DFT (r2SCAN) run on Ti5Bi4 (I4/m) finished: Ti 3d PDOS at EF (states/eV/Ti atom) = 0.82, Bi 6s PDOS at EF (states/eV/Bi atom) = 0.007, Bi 6p PDOS at EF (states/eV/Bi atom) = 0.11
DFT (r2SCAN) run on La3In2Ga (#164) finished: La 5d PDOS at EF (states/eV/La atom) = 0.56, La 4f PDOS at EF (states/eV/La atom) = 0.058, In 5s PDOS at EF (states/eV/In atom) = 0.033, In 5p PDOS at EF (states/eV/In atom) = 0.20, Ga 4s PDOS at EF (states/eV/Ga atom) = 0.030, Ga 4p PDOS at EF (states/eV/Ga atom) = 0.24
DFT (r2SCAN) run on Hf2MoGa5 (#139) finished: Hf 5d PDOS at EF (states/eV/Hf atom) = 0.53, Mo 4d PDOS at EF (states/eV/Mo atom) = 1.26, Ga 4s PDOS at EF (states/eV/Ga atom) = 0.061, Ga 4p PDOS at EF (states/eV/Ga atom) = 0.18
DFT (r2SCAN) run on CaPd3Si2 (#12) finished: Ca 3d PDOS at EF (states/eV/Ca atom) = 0.32, Pd 4d PDOS at EF (states/eV/Pd atom) = 0.25, Si 3p PDOS at EF (states/eV/Si atom) = 0.49
DFT (r2SCAN) run on B2 VRu finished: V 3d PDOS at EF (states/eV/V atom) = 1.28, Ru 4d PDOS at EF (states/eV/Ru atom) = 0.58
DFT (r2SCAN) run on Zr6SiBi2 (P-62m) finished: Zr 4d PDOS at EF (states/eV/Zr atom) = 0.46, Si 3p PDOS at EF (states/eV/Si atom) = 0.065, Bi 6s PDOS at EF (states/eV/Bi atom) = 0.003, Bi 6p PDOS at EF (states/eV/Bi atom) = 0.047
DFT (r2SCAN) run on CaMg2Zn9 (R-3m) finished: Ca 3d PDOS at EF (states/eV/Ca atom) = 0.46, Zn 3d PDOS at EF (states/eV/Zn atom) = 0.007
DFT (r2SCAN) run on Sc2MgRh3 (P-3m1) finished: Sc 3d PDOS at EF (states/eV/Sc atom) = 0.29, Rh 4d PDOS at EF (states/eV/Rh atom) = 0.18
DFT (r2SCAN) run on Pd5Pt4Al4 (#87) finished: Pd 4d PDOS at EF (states/eV/Pd atom) = 0.25, Pt 5d PDOS at EF (states/eV/Pt atom) = 0.33, Al 3p PDOS at EF (states/eV/Al atom) = 0.28
DFT (r2SCAN) run on L21 LuAu2In finished: Lu 5d PDOS at EF (states/eV/Lu atom) = 0.69, Lu 4f PDOS at EF (states/eV/Lu atom) = 0.001, Au 5d PDOS at EF (states/eV/Au atom) = 0.088, In 5s PDOS at EF (states/eV/In atom) = 0.041, In 5p PDOS at EF (states/eV/In atom) = 0.44
r2SCAN+rVV10 run on Ba5YTe6 (#12) finished: Ba 5d PDOS at EF (states/eV/Ba atom) = 0.41, Y 4d PDOS at EF (states/eV/Y atom) = 0.68, Te 5s PDOS at EF (states/eV/Te atom) = 0.001, Te 5p PDOS at EF (states/eV/Te atom) = 0.029
DFT (r2SCAN) run on VCr3Ir4 (#139) finished: V 3d PDOS at EF (states/eV/V atom) = 0.94, Cr 3d PDOS at EF (states/eV/Cr atom) = 0.77, Ir 5d PDOS at EF (states/eV/Ir atom) = 0.51
DFT (r2SCAN) run on Sc2Ni3Al9 (#15) finished: Sc 3d PDOS at EF (states/eV/Sc atom) = 1.14, Ni 3d PDOS at EF (states/eV/Ni atom) = 0.42, Al 3p PDOS at EF (states/eV/Al atom) = 0.18
DFT (r2SCAN) run on YMg2Au2Zn2 (R-3m) finished: Y 4d PDOS at EF (states/eV/Y atom) = 1.03, Au 5d PDOS at EF (states/eV/Au atom) = 0.049, Zn 3d PDOS at EF (states/eV/Zn atom) = 0.008
DFT (r2SCAN) run on ε-FeSi (P213) finished: Fe 3d PDOS at EF (states/eV/Fe atom) = 0.57, Si 3p PDOS at EF (states/eV/Si atom) = 0.053
DFT (r2SCAN) run on ordered Sr0.25Ca0.75Ag (#123) finished: Sr 4d PDOS at EF (states/eV/Sr atom) = 1.17, Ca 3d PDOS at EF (states/eV/Ca atom) = 0.82, Ag 4d PDOS at EF (states/eV/Ag atom) = 0.032
DFT (r2SCAN) run on NiPd3Cu12 (#123) finished: Ni 3d PDOS at EF (states/eV/Ni atom) = 0.72, Pd 4d PDOS at EF (states/eV/Pd atom) = 0.17, Cu 3d PDOS at EF (states/eV/Cu atom) = 0.18
DFT (r2SCAN) run on PdPtCuSn (#216) finished: Pd 4d PDOS at EF (states/eV/Pd atom) = 0.27, Pt 5d PDOS at EF (states/eV/Pt atom) = 0.31, Cu 3d PDOS at EF (states/eV/Cu atom) = 0.12, Sn 5s PDOS at EF (states/eV/Sn atom) = 0.074, Sn 5p PDOS at EF (states/eV/Sn atom) = 0.43
DFT (r2SCAN) run on NbPd5 (R32) finished: Nb 4d PDOS at EF (states/eV/Nb atom) = 2.02, Pd 4d PDOS at EF (states/eV/Pd atom) = 0.54
DFT (r2SCAN) run on ZrTa3C4 (#221) finished: Zr 4d PDOS at EF (states/eV/Zr atom) = 0.27, Ta 5d PDOS at EF (states/eV/Ta atom) = 0.43, C 2p PDOS at EF (states/eV/C atom) = 0.14
DFT (r2SCAN) run on CmTa2O7 (C2/m) finished: Cm-6d N(EF) in states per eV per Cm atom = 0.019, Cm-5f N(EF) in states per eV per Cm atom = 0.52, Ta 5d PDOS at EF (states/eV/Ta atom) = 0.019, O 2p PDOS at EF (states/eV/O atom) = 0.18
DFT (r2SCAN) run on PdCu3Ga3 (P63/m) finished: Pd 4d PDOS at EF (states/eV/Pd atom) = 0.17, Cu 3d PDOS at EF (states/eV/Cu atom) = 0.087, Ga 4s PDOS at EF (states/eV/Ga atom) = 0.067, Ga 4p PDOS at EF (states/eV/Ga atom) = 0.25
DFT (r2SCAN) run on Nb5Rh4Pd (#123) finished: Nb 4d PDOS at EF (states/eV/Nb atom) = 1.01, Rh 4d PDOS at EF (states/eV/Rh atom) = 0.43, Pd 4d PDOS at EF (states/eV/Pd atom) = 0.25
r2SCAN+rVV10 run on RbPtUSe3 (#63) finished: Pt 5d PDOS at EF (states/eV/Pt atom) = 0.52, U 6d PDOS at EF (states/eV/U atom) = 0.13, U 5f PDOS at EF (states/eV/U atom) = 1.29, Se 4p PDOS at EF (states/eV/Se atom) = 0.19
DFT (r2SCAN) run on SrSn5 (#71) finished: Sr 4d PDOS at EF (states/eV/Sr atom) = 0.28, Sn 5s PDOS at EF (states/eV/Sn atom) = 0.068, Sn 5p PDOS at EF (states/eV/Sn atom) = 0.34
DFT (r2SCAN) run on Pd6Ag2BP (R-3) finished: Pd 4d PDOS at EF (states/eV/Pd atom) = 0.19, Ag 4d PDOS at EF (states/eV/Ag atom) = 0.033, B 2p PDOS at EF (states/eV/B atom) = 0.21, P 3p PDOS at EF (states/eV/P atom) = 0.35
DFT (r2SCAN) run on ThPb (#141) finished: Th 6d PDOS at EF (states/eV/Th atom) = 0.95, Th 5f PDOS at EF (states/eV/Th atom) = 0.40, Pb 6s PDOS at EF (states/eV/Pb atom) = 0.024, Pb 6p PDOS at EF (states/eV/Pb atom) = 0.24
DFT (r2SCAN) run on Chevrel-phase PuMo6Se8 (R-3) finished: Pu 6d PDOS at EF (states/eV/Pu atom) = 0.14, Pu 5f PDOS at EF (states/eV/Pu atom) = 0.79, Mo 4d PDOS at EF (states/eV/Mo atom) = 0.72, Se 4p PDOS at EF (states/eV/Se atom) = 0.24
DFT (r2SCAN) run on Mo6PtGe (#200) finished: Mo 4d PDOS at EF (states/eV/Mo atom) = 0.49, Pt 5d PDOS at EF (states/eV/Pt atom) = 0.42, Ge 4s PDOS at EF (states/eV/Ge atom) = 0.005, Ge 4p PDOS at EF (states/eV/Ge atom) = 0.13
DFT (r2SCAN) run on Mg6Ir5Cu (Cmmm) finished: Ir 5d PDOS at EF (states/eV/Ir atom) = 0.71, Cu 3d PDOS at EF (states/eV/Cu atom) = 0.11
DFT (r2SCAN) run on YCo (#62) finished: Y 4d PDOS at EF (states/eV/Y atom) = 0.50, Co 3d PDOS at EF (states/eV/Co atom) = 0.43
DFT (r2SCAN) run on Rb2Au3Tl (#51) finished: Au 5d PDOS at EF (states/eV/Au atom) = 0.015, Tl 6s PDOS at EF (states/eV/Tl atom) = 0.055, Tl 6p PDOS at EF (states/eV/Tl atom) = 0.22